Calculated properties

* Na₂MnTcO₄ in P2/m, #10: r2SCAN+U volumetric mass density 4.82 g cm⁻³, ΔE vs. competing phases 9 meV atom⁻¹
* Cs₃ScF₆ in P2₁/c, #14: r²SCAN V/N 22.1 A^3/atom
* FeO in C2/m, gap: HSE06, wavelength: 589, thickness: 500: r2SCAN+U with independent particles and HSE06's gap, where absorption reaches 1 per μm (remark: 0.74 eV above the gap) E(α = 1 μm⁻¹) 3.00 eV
* Mn2Mo3O8 in R3m: r2SCAN+U calculated smallest valence-to-conduction band separation at the same k-point 1.75 eV
* TaMn₄Co₁₀Ge₅ in R3̄m, #166: r²SCAN maximum on-site magnetic moment 3.31 Bohr magnetons, μ_0M_s 1.13 T, abs(P(EF)) 94 %, energy by which FM order is favored over the best competing order 14 meV per magnetic atom
* YGa in Cmcm: GGA-PBE modulus of rigidity 42.8 GPa, modulus of elasticity 106 GPa
* Rb2CoCl4F2 in I4/mmm: r2SCAN+rVV10 (remark: the magnetic order is undecided) magnetic moment per atom 0.00 μB/atom
* NaVH₅ in P4/nmm, #129: GGA-PBE magnetic moment per atom 0.00 μB/atom
* Fe₇Co₅Ga₄ in P4̄3m, #215: GGA-PBE formation energy -0.16 eV/atom
* YFeC in P4₂/mmc, #131: r²SCAN volumetric mass density 5.43 g cm⁻³, cohesive energy 5.74 eV/atom, N(EF) 0.218 per eV per atom
* AgTaS2 in P63/mmc: HSE V/N 17.5 A^3/atom
* TlAgS₂ in Pna2₁, #33: r2SCAN+rVV10 volumetric mass density 6.18 g cm⁻³, cohesive energy 3.12 eV/atom, N(EF) 0.004 per eV per atom